Simulation summary

formula & space group & case & theory & remark & surface formation energy [J/m^2] \\
\hline
monoclinic LaAsP(110) slab & P2$_{1}$/c & 10.1 Å thick film & r²SCAN+SOC & doubtful: it includes the strain energy of another functional's geometry & 1.06 \\
monoclinic Ti$_{6}$CN$_{2}$O$_{3}$(100) slab & C2/m & 12.8 Å thick film & r²SCAN & - & 1.50 \\
orthorhombic Cu$_{2}$HgGeS$_{2}$Se$_{2}$(110) slab & Fmm2 & 14.0 Å thick film & GGA-PBEsol & - & 0.58 \\
rhombohedral Mg$_{2}$Au$_{4}$AgAl(11-20) slab & R-3m & 11.4 Å thick film & HSEsol & doubtful: it includes the strain energy of another functional's geometry & 1.05 \\
rhombohedral Au$_{3}$AgZn$_{4}$(11-20) slab & R-3m & 4.4 Å thick film & MACE-MPA-0 (machine-learned potential) & - & 0.61 \\
Sr2Sn & Pnma & (001) surface, 10.0 Å film & r²SCAN+D3(BJ) & - & 0.67 \\
trigonal Li$_{2}$ZrF$_{6}$(10-10) slab & P-31m & 12.9 Å thick film & PET-MAD-S 1.6 (machine-learned potential) & - & 0.38 \\
orthorhombic Au$_{3}$In$_{2}$Bi(010) slab & Cmcm & 7.7 Å thick film & r²SCAN & doubtful: it includes the strain energy of another functional's geometry & 0.69 \\